DFT results

1. gaseous SbH2(tBu), name: (tert-butyl)dihydridoantimony: ωB97M-V//ωB97X-D3(BJ) (remark: not checked against measurements; the ion is at best metastable) adiabatic electron affinity (EA_a) -0.57 eV, vertical detachment energy of the anion 0.64 eV
2. gaseous BMe(iPr), name: isopropyl(methyl)boron: ωB97M-V//ωB97X-D3(BJ) (remark: not checked against measurements) adiabatic electron affinity (EA_a) 0.15 eV
3. gaseous Sb(NMe2)3, name: tris(dimethylamido)antimony: B2GP-PLYP-D3(BJ)//ωB97X-D3(BJ) (remark: not checked against measurements; the ion is at best metastable) adiabatic electron affinity (EA_a) -0.29 eV, vertical detachment energy of the anion 0.66 eV
4. gaseous Al(CH2tBu)Cl, name: chloro(neopentyl)aluminium: ωB97M-V//ωB97X-D3(BJ) (remark: not checked against measurements) adiabatic electron affinity (EA_a) 1.64 eV
5. gaseous TiFCl, name: chlorofluorotitanium: r2SCAN-D4//ωB97X-D3(BJ) (remark: not checked against measurements; a ground state's spin is unsure) adiabatic electron affinity (EA_a) 1.01 eV, vertical detachment energy of the anion 1.12 eV
6. gaseous SOCl, name: chlorooxosulfur: CCSD(T)//ωB97X-D3(BJ) (remark: a ground state's spin is unsure) adiabatic electron affinity (EA_a) 1.86 eV
7. gaseous ZrF3(AsH3), name: (arsine)trifluorozirconium: ωB97M-V//ωB97X-D3(BJ) (remark: not checked against measurements) adiabatic electron affinity (EA_a) 0.70 eV
8. gaseous TiCl(OMe)2, name: chlorodimethoxotitanium: PBE0-D3(BJ)//ωB97X-D3(BJ) (remark: not checked against measurements; a ground state's spin is unsure) adiabatic electron affinity (EA_a) 0.58 eV, vertical detachment energy of the anion 1.05 eV
9. gaseous CrO2(NH2)2, name: diamidodioxochromium: B2GP-PLYP-D3(BJ)//ωB97X-D3(BJ) (remark: not checked against measurements; the double hybrid and the other functionals disagree; a structure keeps a stray imaginary mode; spin-contaminated) adiabatic electron affinity (EA_a) 0.84 eV
10. gaseous VBr, name: vanadium monobromide: ωB97M-V//ωB97X-D3(BJ) (remark: not checked against measurements; a ground state's spin is unsure) adiabatic electron affinity (EA_a) 1.22 eV, vertical detachment energy of the anion 1.27 eV
11. gaseous CoBr, name: cobalt monobromide: CCSD(T)//ωB97X-D3(BJ) (remark: not checked against measurements; a ground state's spin is unsure) adiabatic electron affinity (EA_a) 1.51 eV, vertical detachment energy of the anion 1.68 eV
12. gaseous iPr, name: isopropyl radical: B2GP-PLYP-D3(BJ)//ωB97X-D3(BJ) (remark: more diffuse functions might bind the anion more; the ion is at best metastable) adiabatic electron affinity (EA_a) -0.35 eV
13. gaseous ZnCl(NH3), name: amminechlorozinc: ωB97M-V//ωB97X-D3(BJ) (remark: not checked against measurements) adiabatic electron affinity (AEA) with the anion as a loose complex of fragments 1.82 eV
14. gaseous Mn(CO)4, name: tetracarbonylmanganese: PBE0-D3(BJ)//ωB97X-D3(BJ) (remark: not checked against measurements; the double hybrid and the other functionals disagree; a ground state's spin is unsure) adiabatic electron affinity (EA_a) 2.16 eV
15. gaseous AuI2, name: gold diiodide: B2GP-PLYP-D3(BJ)//ωB97X-D3(BJ) (remark: not checked against measurements; includes a large, rough spin-orbit shift) adiabatic electron affinity (EA_a) 4.00 eV
16. gaseous SiEtCl, name: chloro(ethyl)silicon: ωB97M-V//ωB97X-D3(BJ) adiabatic electron affinity (EA_a) 0.78 eV
17. gaseous NS, name: nitrogen monosulfide: r2SCAN-D4//ωB97X-D3(BJ) (remark: this method's mean absolute error is over its lab check's limit) adiabatic electron affinity (EA_a) 1.45 eV
18. gaseous CoH(CO)2, name: dicarbonylhydridocobalt: B2GP-PLYP-D3(BJ)//ωB97X-D3(BJ) (remark: not checked against measurements; the double hybrid and the other functionals disagree; spin-contaminated) adiabatic electron affinity (EA_a) 0.46 eV, vertical detachment energy of the anion 1.18 eV
19. gaseous Ta(CH2Ph)Cl3, name: (benzyl)trichlorotantalum: ωB97M-V//ωB97X-D3(BJ) (remark: not checked against measurements) adiabatic electron affinity (EA_a) 1.86 eV
20. gaseous GaH3(SMe2), name: (dimethyl sulfide)trihydridogallium: CCSD(T)//ωB97X-D3(BJ) (remark: not checked against measurements; the ion is at best metastable; a dipole-bound anion wouldn't show in this basis) adiabatic electron affinity (AEA) with the anion as a loose complex of fragments -0.16 eV
21. gaseous RuCp(allyl)(CO), name: (allyl)(carbonyl)(cyclopentadienyl)ruthenium: B2GP-PLYP-D3(BJ)//ωB97X-D3(BJ) (remark: not checked against measurements; the ion is at best metastable) adiabatic electron affinity EA_ad (anion undergoes rearrangement) -0.22 eV, E(neutral) − E(anion) at the rearranged anion geometry 1.95 eV
22. gaseous SnMe3(NC4H8), name: trimethyl(pyrrolidino)tin: ωB97M-V//ωB97X-D3(BJ) (remark: not checked against measurements; the ion is at best metastable) adiabatic electron affinity (EA_a) -0.49 eV, vertical detachment energy of the anion 0.99 eV
23. gaseous ZrCl3(OH2), name: aquatrichlorozirconium: ωB97M-V//ωB97X-D3(BJ) (remark: not checked against measurements; a ground state's spin is unsure) adiabatic electron affinity (EA_a) 1.10 eV
24. gaseous CH2FC: ωB97M-V//ωB97X-D3(BJ) (remark: not checked against measurements) adiabatic electron affinity (AEA) with the anion as a loose complex of fragments 4.50 eV